DFT results

HSE06 gives Mg5La2Y (C2/m, monoclinic) a density of states within about 0.4 eV of the Fermi level of 0.662 states/eV per atom.
HISS predicts that a (101) film of MoCr8 (about 8 Å thick ({310} on the underlying cubic axes), with V for the outermost Cr) has a computed band gap of 0.00 eV.
r2SCAN gives Sn-site As in Sn2TiO4 (P4_2/mbc, tetragonal) (1/8 substitution) a lattice constant c of 5.874 Å, a mean distance from the doped site to its 3 nearest neighbours of 1.807 Å and a change in volume per atom of -1.449 %.
HSEsol predicts that a neutral Al monovacancy in InAlPSb (P2_1/m, monoclinic) (supercell size: 32 atoms) has a density of states within about 0.4 eV of the Fermi level of 0.275 states/eV per atom.
PBEsol gives Bi3SbAsSe2 (P-1, triclinic) a volume of 29.6 Å³/atom.
r2SCAN gives Al-site Cd (site 1 of 2) in Ni4ZnAl3 (P4/mmm, tetragonal) (1/12 substitution) a density of states within about 0.4 eV of the Fermi level of 0.487 states/eV per atom.
PBEsol gives Ti6C5O (C2/m, monoclinic) a volume of 9.8 Å³/atom.
HSE06 predicts that a neutral O interstitial defect in Sn4GeTe5 (C2/m, monoclinic) (30 atoms per supercell, pure elements as reference) (remark: doubtful: it includes the strain energy of another functional's geometry) has a defect formation energy of -0.63 eV.